Computed values

Calculations on the (10-10) surface of Y4PdAg2Ga [R-3m] (4.3 Å film) with DFT-r2SCAN yield a nearest-neighbor distance averaged over all atoms of 2.903 Å, a separation of the film's two opposite outermost atomic planes of 3.400 Å and a shortest interatomic contact of 2.728 Å.
Calculations on the (110) surface of WAu [Pm-3m] (9.0 Å film) with DFT-r2SCAN yield a nearest-neighbor distance averaged over all atoms of 2.735 Å, a separation of the film's two opposite outermost atomic planes of 7.670 Å and a shortest interatomic contact of 2.717 Å.
With DFT-r2SCAN, we obtain for the (100) surface of Pd8Cu2In [C2/m] (13.2 Å film) a nearest-neighbor distance averaged over all atoms of 2.627 Å, a separation of the film's two opposite outermost atomic planes of 12.10 Å and a shortest interatomic contact of 2.500 Å.
With DFT-r2SCAN, we obtain for the (110) surface of CuPtCo [P4mm] (5.7 Å thick film) a nearest-neighbor distance averaged over all atoms of 2.495 Å, a separation of the film's two opposite outermost atomic planes of 3.983 Å and a shortest interatomic contact of 2.359 Å.
With DFT-r2SCAN, we obtain for the (001) surface of RuAsSe [P2<sub>1</sub>/c] (5.7 Å thick film) a nearest-neighbor distance averaged over all atoms of 2.371 Å, a separation of the film's two opposite outermost atomic planes of 3.824 Å and a shortest interatomic contact of 2.354 Å.
With DFT-HSE06, we obtain for the (010) surface of IrF<sub>4</sub> [Fdd2] (9.5 Å thick film) a nearest-neighbor distance averaged over all atoms of 1.864 Å, a separation of the film's two opposite outermost atomic planes of 11.23 Å and a shortest interatomic contact of 1.819 Å.
Calculations on a slab model of the (110) surface of RhWTi<sub>2</sub> (thickness ≈ 9 Å, Hf substituted for the outermost Ti) with DFT-PBEsol yield a nearest-neighbor distance averaged over all atoms of 2.638 Å, a vertical distance between the top and bottom atoms of 6.939 Å and a separation between a replacement atom and the closest atom in the rest of the thin film of 2.688 Å.
Calculations on the (100) surface of CuAuZr [I4mm] (3.4 Å thick film) with DFT-r2SCAN yield a nearest-neighbor distance averaged over all atoms of 2.604 Å, a separation of the film's two opposite outermost atomic planes of 1.873 Å and a shortest interatomic contact of 2.596 Å.
Calculations on the (110) surface of RhLaGe [I4<sub>1</sub>md] (7.6 Å thick film) with DFT-r2SCAN yield a nearest-neighbor distance averaged over all atoms of 2.575 Å, a separation of the film's two opposite outermost atomic planes of 6.087 Å and a shortest interatomic contact of 2.384 Å.
Calculations on a slab model of the (101) surface of AgEuSeF (thickness ≈ 11 Å, Te substituted for the outermost Se) with DFT-PBEsol yield a nearest-neighbor distance averaged over all atoms of 2.558 Å, a vertical distance between the top and bottom atoms of 11.31 Å and a separation between a replacement atom and the closest atom in the rest of the thin film of 2.722 Å.
Calculations on the (311) surface of CmO<sub>2</sub> [Fm-3m] (9.7 Å thick film) with DFT-PBEsol yield a nearest-neighbor distance averaged over all atoms of 2.178 Å, a separation of the film's two opposite outermost atomic planes of 8.605 Å and a shortest interatomic contact of 1.968 Å.
With DFT-PBEsol, we obtain for a slab model of the (101) surface of PtRu<sub>2</sub>Sc<sub>3</sub> (parent-cubic {310} orientation, thickness of about 12 Å, with replacement of the outermost ruthenium by iron) a nearest-neighbor distance averaged over all atoms of 2.668 Å, a vertical distance between the top and bottom atoms of 10.92 Å and a separation between a replacement atom and the closest atom in the rest of the thin film of 2.588 Å.
With DFT-HSE06, we obtain for the (110) surface of RbCl2F [P4/mmm] (11.2 Å film) a nearest-neighbor distance averaged over all atoms of 2.327 Å, a separation of the film's two opposite outermost atomic planes of 8.702 Å and a shortest interatomic contact of 2.029 Å.
Calculations on the (110) surface of V<sub>3</sub>CaO<sub>8</sub> [C2/m] (4.7 Å thick film) with DFT-r2SCAN yield a nearest-neighbor distance averaged over all atoms of 1.769 Å, a separation of the film's two opposite outermost atomic planes of 3.070 Å and a shortest interatomic contact of 1.630 Å.
With DFT-r2SCAN, we obtain for the (010) surface of SnNiAuIn [C2/m] (8.3 Å thick film) a nearest-neighbor distance averaged over all atoms of 2.567 Å, a separation of the film's two opposite outermost atomic planes of 6.235 Å and a shortest interatomic contact of 2.511 Å.
With DFT-r2SCAN, we obtain for the (100) surface of Zn<sub>5</sub>Pd<sub>2</sub>Ir [I4/mmm] (3.9 Å thick film) a nearest-neighbor distance averaged over all atoms of 2.526 Å, a separation of the film's two opposite outermost atomic planes of 3.663 Å and a shortest interatomic contact of 2.432 Å.
With DFT-r2SCAN, we obtain for the (001) surface of TiTaGe [I4/mmm] (14.1 Å film) a nearest-neighbor distance averaged over all atoms of 2.665 Å, a separation of the film's two opposite outermost atomic planes of 11.53 Å and a shortest interatomic contact of 2.623 Å.
With DFT-r2SCAN, we obtain for the (11-20) surface of AgAu<sub>3</sub> [P-6m2] (8.6 Å thick film) a nearest-neighbor distance averaged over all atoms of 2.769 Å, a separation of the film's two opposite outermost atomic planes of 7.167 Å and a shortest interatomic contact of 2.720 Å.
Calculations on the (110) surface of PtRh<sub>5</sub> [P4/mmm] (3.8 Å thick film) with DFT-r2SCAN yield a nearest-neighbor distance averaged over all atoms of 2.580 Å, a separation of the film's two opposite outermost atomic planes of 1.888 Å and a shortest interatomic contact of 2.555 Å.
Calculations on the (11-20) surface of PtSrTeO<sub>6</sub> [P312] (5.2 Å thick film) with DFT-HSE06 yield a nearest-neighbor distance averaged over all atoms of 1.892 Å, a separation of the film's two opposite outermost atomic planes of 4.796 Å and a shortest interatomic contact of 1.784 Å.
With DFT-r2SCAN, we obtain for the (100) surface of Mo<sub>8</sub>Ti [C2/m] (6.0 Å thick film) a nearest-neighbor distance averaged over all atoms of 2.567 Å, a separation of the film's two opposite outermost atomic planes of 4.952 Å and a shortest interatomic contact of 2.504 Å.
With DFT-r2SCAN, we obtain for the (100) surface of NbTiSi<sub>4</sub> [C2/m] (20.4 Å thick film) a nearest-neighbor distance averaged over all atoms of 2.515 Å, a separation of the film's two opposite outermost atomic planes of 18.98 Å and a shortest interatomic contact of 2.354 Å.
With DFT-r2SCAN, we obtain for the (001) surface of SnIrY [Pnma] (4.0 Å thick film) a nearest-neighbor distance averaged over all atoms of 2.724 Å, a separation of the film's two opposite outermost atomic planes of 2.688 Å and a shortest interatomic contact of 2.685 Å.
Calculations on the (100) surface of ordered Mg<sub>0.5</sub>Cd<sub>0.5</sub>S [Pna2<sub>1</sub>] (7.1 Å thick film) with DFT-HSE06 yield a nearest-neighbor distance averaged over all atoms of 2.399 Å, a separation of the film's two opposite outermost atomic planes of 5.184 Å and a shortest interatomic contact of 2.332 Å.
Calculations on the (100) surface of Sn<sub>2</sub>IrRhBa [P4/nmm] (9.2 Å thick film) with DFT-r2SCAN yield a nearest-neighbor distance averaged over all atoms of 2.748 Å, a separation of the film's two opposite outermost atomic planes of 7.158 Å and a shortest interatomic contact of 2.548 Å.
With DFT-r2SCAN, we obtain for the (100) surface of SnBe<sub>2</sub>SiP<sub>4</sub> [I-4] (13.1 Å thick film) a nearest-neighbor distance averaged over all atoms of 2.213 Å, a separation of the film's two opposite outermost atomic planes of 12.47 Å and a shortest interatomic contact of 2.099 Å.
With DFT-r2SCAN, we obtain for the (10-10) surface of InAuSc [P-62m] (4.4 Å thick film) a nearest-neighbor distance averaged over all atoms of 2.829 Å, a separation of the film's two opposite outermost atomic planes of 3.263 Å and a shortest interatomic contact of 2.824 Å.
Calculations on the (100) surface of LiRbSe [P4/nmm] (11.4 Å thick film) with DFT-PBEsol yield a nearest-neighbor distance averaged over all atoms of 2.805 Å, a separation of the film's two opposite outermost atomic planes of 9.406 Å and a shortest interatomic contact of 2.494 Å.
With r2SCAN+D3(BJ), we obtain for a two-dimensional crystal of As<sub>3</sub>Se<sub>4</sub> [R-3m] (2-layer-thick film) a nearest-neighbor distance averaged over all atoms of 2.654 Å, a vertical distance between the top and bottom atoms of 21.39 Å and an average interlayer distance d of 12.09 Å.
With DFT-PBEsol, we obtain for the (010) surface of Mn<sub>3</sub>NaO<sub>6</sub> [C2/m] (12.6 Å thick film) a nearest-neighbor distance averaged over all atoms of 1.927 Å, a separation of the film's two opposite outermost atomic planes of 11.15 Å and a shortest interatomic contact of 1.813 Å.
With DFT-r2SCAN, we obtain for the (110) surface of AuPd<sub>3</sub>Fe<sub>2</sub> [P4/mmm] (5.8 Å thick film) a nearest-neighbor distance averaged over all atoms of 2.612 Å, a separation of the film's two opposite outermost atomic planes of 4.186 Å and a shortest interatomic contact of 2.513 Å.
With DFT-r2SCAN, we obtain for the (11-20) surface of PtCuAl [P-3m1] (8.5 Å film) a nearest-neighbor distance averaged over all atoms of 2.523 Å, a separation of the film's two opposite outermost atomic planes of 6.372 Å and a shortest interatomic contact of 2.441 Å.